MgCu2In (space group P6_3/mmc) | r2SCAN | wavelength (dip in reflectance): 460 nm | reflectance (dip in reflectance): 52 %
Ni3Ga2S2 (space group R-3m) | r2SCAN | wavelength (dip in reflectance): 420 nm | reflectance (dip in reflectance): 39 %